DFT results

| crystal | space group | method | remark | formation energy [eV per atom] | experiment |
|---|---|---|---|---|---|
| Al4 Hg1 S1 Sb4 | R3m | HSE06 | - | -0.3 | - |
| Ga2 In2 N1 Sb3 | P3m1 | PET-OMAD-S (machine-learned potential) | - | 0.1 | - |
| Ta3Pd2 | I4/mmm | BEEF-vdW | - | -0.3 | - |
| Cd1 Hg1 Te4 Zn2 | P-42m | r2SCAN | - | -0.5 | - |
| Ag3 K2 Rb1 Sb2 | R-3m | r²SCAN-L | - | -0.4 | - |
| ZrNiCuIn | F-43m | PET-OMat-S (machine-learned potential) | - | -0.4 | - |
| H2 N1 Na1 | Pmmn | r²SCAN+D4 | - | -0.4 | H2 N1 Na1 (Fddd): formation enthalpy = -118.8 kJ/mol (298 K) |
| In1 Mg4 Pd2 Sr1 | Immm | optB88-vdW | doubtful: it includes the strain energy of another functional's geometry | -0.5 | - |
| Au2 In1 Sn1 | I-4m2 | r2SCAN | - | 0.0 | - |
| ZrTiV4Mo6 | C2/m | HSE06 | - | 0.0 | - |
| Co1 Fe1 Si4 | I422 | r2SCAN | - | -0.1 | - |
| Al6 As4 Ga1 Sb3 | R3m | HSE06 | doubtful: it includes the strain energy of another functional's geometry | -0.4 | - |
| Ag2 Li2 S4 Ti1 | C222 | r2SCAN | - | -0.9 | - |
| Al5 N2 Sb3 | Imm2 | MS2 | doubtful: it includes the strain energy of another functional's geometry | -0.4 | - |
| LiInRuH6 | P312 | RPA@r²SCAN | - | 0.0 | - |
| Ca1 Ni3 Si6 Sr2 | C2/m | PBEsol | - | -0.6 | - |